Computed values

Q: What does r2SCAN on HSE06 geometries give for Zn on Si's site next to a vacancy of Si in diamond cubic Si in Fd-3m (charge -2, spin 1, about C3v symmetry, nucleus: Si with 4 Si at 2.36 to 2.37 Å, 3.98 Å from the atom with the most spin, mean of 6 alike)?
A: The N↑ − N↓ in the atom's Voronoi cell is 0.029 electrons.

Task: estimate the PBEsol on HSE06 geometries result for a native Hf interstitial in m-HfO₂ (charge -1, spin 1/2, about C1 symmetry, nucleus: Hf with 7 O at 2.12 to 2.28 Å and 1 Hf at 2.65 Å, 2.65 Å from the atom with the most spin).
Answer: N↑ − N↓ in the atom's Voronoi cell 0.175 electrons

Task: estimate the hybrid DFT (HSE06) result for a Fe interstitial defect in 4H-SiC (4H polytype, charge -1, spin 1/2, about C1 symmetry, nucleus: Si with 4 C at 1.78 to 1.90 Å, 3.8 Å from the atom with the most spin).
Answer: N↑ − N↓ in the atom's Voronoi cell -0.003 electrons, s contribution to the site's PAW-sphere spin magnetisation 0.003 electrons, spin-up minus spin-down p occupation in the atom's PAW sphere 0.002 electrons and d-projected spin magnetization within the atom's PAW sphere -0.001 electrons

Task: estimate the hybrid DFT (HSE06) result for N-site C neighboring a missing N atom in β-Si₃N₄ (charge -1, spin 1/2, on the N site with 3 Si at a mean 1.73 Å and the N site with 3 Si at a mean 1.74 Å, about Cs symmetry, nucleus: Si with 3 N at 1.75 to 1.77 Å, with the most spin).
Answer: N↑ − N↓ in the atom's Voronoi cell 0.429 electrons, s contribution to the site's PAW-sphere spin magnetisation 0.093 electrons, spin-up minus spin-down p occupation in the atom's PAW sphere 0.136 electrons and d-projected spin magnetization within the atom's PAW sphere 0.008 electrons